Calculated properties

Q: What does ωB97M-V/C-PCM//B3LYP-D4 give for the aqueous cleavage of the Ti-O bond of Ti(OH)3-OTi(OH)3 (a cluster model of TiO2) by H3PO4 (1 further explicit water, etchant at 1 mol/L, a path on which the metal first binds the new group) (remark: this method missed its lab check; in ωB97M-V/SMD it lies below a neighboring minimum, so is no barrier from that side; includes the metal's uptake of water; the metal may hold too few waters; forms with a further bridge, which can be much lower, were left out)?
A: The ΔG_TS4 relative to the sum of the isolated reactants (Ti-O scission, T = 25 °C) is 9.0 kJ/mol.